{"compound": "amorphous gallium zinc oxide with an atomic Ga:Zn ratio of 1:5", "system": "O atom (neighbours Zn at 1.91 Å (which has 4 O), Zn at 1.92 Å (4 O), Zn at 2.06 Å (4 O), Zn at 2.08 Å (5 O)), non-defective cell, melt-quench realization 5, spectrum broadened by 1 eV, photon energies calibrated using the experimental ZnO peak", "method": "r2SCAN with a full core hole", "remark": "such values missed their lab check; a learned potential made the glass", "onset of the O K-edge absorption (where the cross-section reaches 0.25 Mb) [eV]": 531.89, "centroid of the O K-edge absorption (over 528 to 548 eV) [eV]": 538.56, "peak energy of the O K-edge absorption (1st of 2 peaks) [eV]": 537.0, "peak energy of the O K-edge absorption (2nd of 2 peaks) [eV]": 539.3}
{"compound": "amorphous indium zinc oxide with an atomic In:Zn ratio of 1:2", "system": "O atom (of a hydroxyl; neighbours Zn at 1.95 Å (which has 4 O), Zn at 1.97 Å (4 O), Zn at 2.03 Å (4 O); H at 1.028 Å; 1.03 Å from the defect) at interstitial H (charge +1; as a hydroxyl; nearest metals Zn at 2.3 Å, Zn at 2.4 Å, Zn at 2.6 Å, Zn at 2.6 Å and Zn at 2.6 Å), 1 eV smearing, energy calibration from the experimental ZnO peak position", "method": "r2SCAN with half a core hole", "remark": "such values missed their lab check; a learned potential made the glass", "onset of the O K-edge absorption (where the cross-section reaches 0.25 Mb) [eV]": 533.83, "centroid of the O K-edge absorption (over 528 to 548 eV) [eV]": 540.36, "peak energy of the O K-edge absorption (1st of 2 peaks) [eV]": 537.0, "peak energy of the O K-edge absorption (2nd of 2 peaks) [eV]": 541.3}
{"compound": "a-InGaZnO₄ at a low density of 4.75 g/cm³", "system": "O atom (of a hydroxyl; neighbours Ga at 1.87 Å (which has 4 O), In at 2.21 Å (6 O); H at 0.964 Å; 0.96 Å from the defect) at interstitial H (charge +1; as a hydroxyl; nearest metals Ga at 2.4 Å, In at 2.7 Å, Ga at 3.3 Å, Zn at 3.5 Å and Ga at 3.7 Å), 1 eV smearing, energy calibration from the experimental ZnO peak position", "method": "r2SCAN with half a core hole", "remark": "such values missed their lab check; a learned potential made the glass", "onset of the O K-edge absorption (where the cross-section reaches 0.25 Mb) [eV]": 534.62, "centroid of the O K-edge absorption (over 528 to 548 eV) [eV]": 540.27, "peak energy of the O K-edge absorption (1st of 2 peaks) [eV]": 536.7, "peak energy of the O K-edge absorption (2nd of 2 peaks) [eV]": 541.3}
{"compound": "amorphous indium gallium oxide with an atomic In:Ga ratio of 2:1", "system": "O atom (neighbours Ga at 1.92 Å (which has 6 O), Ga at 1.97 Å (5 O), In at 2.06 Å (5 O); 2.52 Å from the defect) at an O vacancy (charge 0; the missing O was bonded to 2 In and 1 Ga; nearest metals Ga at 1.5 Å, In at 1.9 Å, In at 2.4 Å, In at 3.2 Å and Ga at 3.3 Å), 1 eV smearing, energy calibration from the experimental ZnO peak position", "method": "r2SCAN with half a core hole", "remark": "such values missed their lab check; a learned potential made the glass", "onset of the O K-edge absorption (where the cross-section reaches 0.25 Mb) [eV]": 531.72, "centroid of the O K-edge absorption (over 528 to 548 eV) [eV]": 539.12, "peak energy of the O K-edge absorption (1st of 3 peaks) [eV]": 534.5, "peak energy of the O K-edge absorption (2nd of 3 peaks) [eV]": 538.1, "peak energy of the O K-edge absorption (3rd of 3 peaks) [eV]": 542.1}
{"compound": "non-crystalline In–Ga–Zn oxide with [In]:[Ga]:[Zn] = 1:2:1", "system": "O atom (neighbours Ga at 1.85 Å (which has 4 O), Zn at 1.88 Å (4 O), In at 2.09 Å (5 O)), defect-free cell from quench 8, reconstructed into a lower-energy geometry, 1 eV spectral smearing, energy scale anchored to the experimental peak of ZnO", "method": "r2SCAN with a full core hole", "remark": "such values missed their lab check; a learned potential made the glass", "onset of the O K-edge absorption (where the cross-section reaches 0.25 Mb) [eV]": 532.15, "centroid of the O K-edge absorption (over 528 to 548 eV) [eV]": 538.49, "peak energy of the O K-edge absorption (1st of 4 peaks) [eV]": 534.4, "peak energy of the O K-edge absorption (2nd of 4 peaks) [eV]": 536.4, "peak energy of the O K-edge absorption (3rd of 4 peaks) [eV]": 539.9, "peak energy of the O K-edge absorption (4th of 4 peaks) [eV]": 545.2}
{"compound": "amorphous indium zinc oxide with an atomic In:Zn ratio of 2:1", "system": "O atom (neighbours In at 2.06 Å (which has 6 O), In at 2.10 Å (5 O), In at 2.15 Å (6 O)), non-defective cell, melt-quench realization 1, spectrum broadened by 1 eV, photon energies calibrated using the experimental ZnO peak", "method": "r2SCAN with half a core hole", "remark": "such values missed their lab check; a learned potential made the glass", "onset of the O K-edge absorption (where the cross-section reaches 0.25 Mb) [eV]": 530.88, "centroid of the O K-edge absorption (over 528 to 548 eV) [eV]": 538.29, "peak energy of the O K-edge absorption (1st of 3 peaks) [eV]": 533.0, "peak energy of the O K-edge absorption (2nd of 3 peaks) [eV]": 536.8, "peak energy of the O K-edge absorption (3rd of 3 peaks) [eV]": 539.4}
{"compound": "amorphous indium gallium oxide with an atomic In:Ga ratio of 1:5", "system": "O atom (neighbours Ga at 1.80 Å (which has 4 O), Ga at 1.83 Å (4 O), Ga at 2.00 Å (5 O)), non-defective cell, melt-quench realization 7, spectrum broadened by 1 eV, photon energies calibrated using the experimental ZnO peak", "method": "r2SCAN with a full core hole", "remark": "such values missed their lab check; a learned potential made the glass", "onset of the O K-edge absorption (where the cross-section reaches 0.25 Mb) [eV]": 532.94, "centroid of the O K-edge absorption (over 528 to 548 eV) [eV]": 539.07, "peak energy of the O K-edge absorption (1st of 3 peaks) [eV]": 534.7, "peak energy of the O K-edge absorption (2nd of 3 peaks) [eV]": 539.2, "peak energy of the O K-edge absorption (3rd of 3 peaks) [eV]": 544.3}
{"compound": "amorphous Ga-Zn oxide (Ga:Zn = 5:1)", "system": "O atom (neighbours Ga at 1.81 Å (which has 4 O), Ga at 1.91 Å (3 O), Zn at 1.94 Å (4 O); 3.16 Å from the defect) at an O vacancy (charge 0; the missing O was bonded to 3 Ga; nearest metals Ga at 1.6 Å, Ga at 1.6 Å, Ga at 2.9 Å, Zn at 3.7 Å and Ga at 3.7 Å), 1 eV broadening, energy scale calibrated to ZnO's measured peak", "method": "r2SCAN with a full core hole", "remark": "such values missed their lab check; a learned potential made the glass", "onset of the O K-edge absorption (where the cross-section reaches 0.25 Mb) [eV]": 532.29, "centroid of the O K-edge absorption (over 528 to 548 eV) [eV]": 538.78, "peak energy of the O K-edge absorption (1st of 3 peaks) [eV]": 534.5, "peak energy of the O K-edge absorption (2nd of 3 peaks) [eV]": 538.5, "peak energy of the O K-edge absorption (3rd of 3 peaks) [eV]": 544.3}